First-principles data

GGA-PBE gives the orthorhombic NiPdGeSi(100) surface (Pmn2_1) (10.0 Å film) a work function φ of 4.59 eV.
GGA-PBE predicts that the (10-10) surface of WN (P63mc) (5.0 Å film) has a work function φ of 4.78 eV. In experiments on WN (phase not stated), the work function is 5 eV.